Q: What does DFT-PBEsol give for rutile TiO2 ((101) film at 50% of the full misfit strain on IrO2, space group P21/c) (remark: not checked against measurements)?
A: The lowest non-acoustic phonon frequency at the gamma point (24-atom cell, LO-TO splitting omitted) is 17 1/cm and the frequency of the highest zone-center optical mode (24 atoms per cell, no LO/TO splitting) is 802 1/cm.

Task: estimate the ωB97M-V//PBE0-D3(BJ) result for the gas-phase reaction Co(nacnac)3 → Co(nacnac)2 + nacnac (nacnac: N,N'-dimethyl-2,4-pentanediiminato) (remark: not checked against measurements; the functionals disagree widely).
Answer: reaction enthalpy for bond cleavage at 298 K 136.7 kJ/mol, free energy change ΔG for the reaction at 298 K, 1 bar 44 kJ/mol, free energy change ΔG for the reaction at 500 K, 1 bar -16 kJ/mol and free energy change ΔG for the reaction at 700 K, 1 bar -74 kJ/mol

Q: What does r2SCAN+rVV10 give for wurtzite AlN doped with 16.7% Gd on the cation sites ((0001) film, εxx = εyy = +3%, single SQS cell (Al40Gd8N48))?
A: The calculated density is 4.363 g/cm3, the ω_eff,⊥ of the polar phonons (⊥ c) is 548 1/cm and the effective polar optical phonon frequency parallel to the c axis is 490 1/cm.

Q: What does transition-state theory on rev-vdW-DF2//r2SCAN+rVV10 give for the reaction HexSH → C6H13S* + H* (by S-H scission, opening one of the surface's Si-N bonds; HexSH = hexanethiol) on non-crystalline Si3N4 with 4.3 surface NH2 and 4.3 surface NH per square nanometer (1.16 nm² supercell, gas pressure 10 Pa) (remark: this method missed its lab check on sticking probabilities; its edge-sharing tetrahedra may be unusually reactive; one patch of a glass that a learned potential made; the slab has a lower form; with estimated vibrations)?
A: The log10 of the rate constant from the adsorbed state in s⁻¹ at 250 °C is 4.1.

Q: What does HISS + transition-state theory with a kT/h prefactor give for an O vacancy near the interface of amorphous HfO2 on amorphous In2O3 (6.5 Å into the amorphous In2O3 from interface 1, total charge +2, reaction: H in the O vacancy + H on a nearby anion → the vacancy + H2) (remark: one path at one site in one model; may include a change elsewhere in the stack; the products have a lower arrangement; not checked against measurements)?
A: The log10(k_rev/s⁻¹) with zero-point energy correction at 125 °C is 4.0 and the log10(k_rev/s⁻¹) with zero-point energy correction at 400 °C is 7.9.

Task: estimate the a mean-field microkinetic model on optB88-vdW//rev-vdW-DF2 (worse than guessing on published processes) result for the thermal ALD cycle Mo(PF3)6 → purge → Si2H6 → purge for MoSi2 on Si-terminated MoSi2(112) of the tetragonal phase (doses: 10 Pa for 2 s then 100 Pa for 10 s, with 5 s purges) (remark: this model missed its lab check; saturation is unsure, as dense layers rebuild the surface; no growth of MoSi2; that may be false, as this functional puts deposition too far uphill).
Answer: net areal density of Mo atoms added per cycle at 400 °C 0.00 atoms/nm² and net areal density of Si atoms added per cycle at 400 °C 0.00 atoms/nm²

Q: What does r2SCAN ΔSCF give for an O atom (of a hydroxyl; neighbours In at 2.12 Å (which has 6 O), In at 2.31 Å (6 O); H at 0.988 Å; 0.99 Å from the defect) at interstitial H (charge -1; as a hydroxyl; nearest metals In at 2.6 Å, In at 2.6 Å, In at 2.8 Å, In at 2.9 Å and In at 3.0 Å) in amorphous In2O3 (remark: a learned potential made the glass; it may ionize in a larger cell; metals trap two of the electrons, and in HSE06 such forms are almost never as stable as charge +1; includes a lasting rearrangement of the glass; without the cell's charged background, about 0.2 eV higher per unit of positive charge)?
A: The O 1s core-level binding energy shift relative to the O average in the defect-free film is 0.98 eV.

Task: estimate the r2SCAN ΔSCF on r2SCAN+rVV10 geometries result for an O atom (in ClOS; bonded to S, and to Hf of the surface) of reacted SOCl2 (split into ClOS (on Hf and O) and Cl (on Hf)) on hydroxylated monoclinic HfO2(-111), with 2.3 terminal OH and 2.3 bridging OH per nm² (coverage 0.76 per nm²) (remark: its lab check passed, but had no case like this; other products may be lower).
Answer: binding energy Eb of the oxygen 1s level with respect to the vacuum level of the surface without adsorbates (calibrated to one measured line) 537.87 eV, O 1s relative binding energy (substrate line set to zero) 2.66 eV, initial-state component of the O 1s binding energy shift with respect to the substrate line 2.08 eV and core-hole screening contribution to the O 1s BE shift relative to the substrate signal 0.58 eV